Computed values

## Ce4CmO10 (I4/mmm)
DFT (r2SCAN) results
conduction-band density-of-states effective mass: 4.1 m0
electron effective density of states (Nc) at 300 K: 2.1e+20 cm^-3
spacing of the two lowest conduction bands in the spin channel of the CBM: 1.36 eV
hole mass: 1.8 m0
DOS effective mass m*_DOS (holes): 4.0 m0
effective density of states in the valence band at 300 K: 2e+20 cm^-3

## potassium beryllium indium fluoride KBeInF4 (P2_1/m)
r2SCAN+rVV10 results
conduction-band density-of-states effective mass: 1.7 m0
electron effective density of states (Nc) at 300 K: 5.5e+19 cm^-3
energy separation to the next conduction band: 0.90 eV
hole mass: 0.35 m0
DOS effective mass m*_DOS (holes): 1.7 m0
effective density of states in the valence band at 300 K: 5.6e+19 cm^-3

## FrAlS2 (C2/c)
r2SCAN+rVV10 results
conduction-band density-of-states effective mass: 0.30 m0
electron effective density of states (Nc) at 300 K: 4.1e+18 cm^-3
energy separation to the next conduction band: 0.84 eV
hole mass: 2.3 m0
DOS effective mass m*_DOS (holes): 4.3 m0
effective density of states in the valence band at 300 K: 2.3e+20 cm^-3

## (NH4)2Fe3(P2O7)2·2H2O (P2_1/c)
r2SCAN+U+rVV10 results
conduction-band density-of-states effective mass: 6.2 m0
electron effective density of states (Nc) at 300 K: 3.9e+20 cm^-3
spacing of the two lowest conduction bands in the spin channel of the CBM: 0.11 eV
hole mass: 41 m0
intralayer hole effective mass: 28 m0
DOS effective mass m*_DOS (holes): 16 m0

## Ca5Si2O8(CO3) (P21/c)
DFT (r2SCAN) results
conduction-band density-of-states effective mass: 0.66 m0
electron effective density of states (Nc) at 300 K: 1.4e+19 cm^-3
energy separation to the next conduction band: 0.09 eV
hole mass: 4.2 m0
DOS effective mass m*_DOS (holes): 9.2 m0
effective density of states in the valence band at 300 K: 7e+20 cm^-3

## potassium copper protactinium selenide K2Cu2PaSe4 (C2/m)
r2SCAN+rVV10 results
conduction-band density-of-states effective mass: 2.2 m0
electron effective density of states (Nc) at 300 K: 8.1e+19 cm^-3
spacing of the two lowest conduction bands in the spin channel of the CBM: 0.20 eV
DOS effective mass m*_DOS (holes): 21 m0
effective density of states in the valence band at 300 K: 2.4e+21 cm^-3
splitting between the top valence band and the next same-spin band: 0.53 eV

## YBiGeO5 (Pbca)
DFT (r2SCAN) results
conduction-band density-of-states effective mass: 0.56 m0
electron effective density of states (Nc) at 300 K: 1.1e+19 cm^-3
energy separation to the next conduction band: 0.30 eV
hole mass: 5.1 m0
DOS effective mass m*_DOS (holes): 6.7 m0
effective density of states in the valence band at 300 K: 4.3e+20 cm^-3

## yttrium bismuth oxide YBiO3 (R-3)
DFT (r2SCAN) results
conduction-band density-of-states effective mass: 0.92 m0
electron effective density of states (Nc) at 300 K: 2.2e+19 cm^-3
energy separation to the next conduction band: 1.80 eV
hole mass: 2.8 m0
DOS effective mass m*_DOS (holes): 4.1 m0
effective density of states in the valence band at 300 K: 2.1e+20 cm^-3